Simulation summary

## orthorhombic MgSnPAs (space group I2_12_12_1, orthorhombic)
r²SCAN results
remark: without LO-TO splitting
ω_max(Γ): 339 cm-1

## monoclinic ZrS2Br2 (space group C2/m, monoclinic), +1% biaxial strain in the (001) plane
PBE0-1/3 results
theoretical direct gap E_g,dir: 3.717 eV

## tetragonal BaScGaTe4 (space group P-42m, tetragonal)
r²SCAN results
ΔH_f: -1.23 eV/atom

## tetragonal MnZn2CoSe4 (space group P-42m, tetragonal), -0.75% uniaxial strain along [001]
HSE results
lowest optical-branch frequency at the BZ center (negative for an imaginary mode): 65.04 cm-1